Simulation summary

When CuSbTe2 (copper antimony ditelluride) [Cmc21] is calculated with HSE06, the calculated energy band gap is 0.61 eV.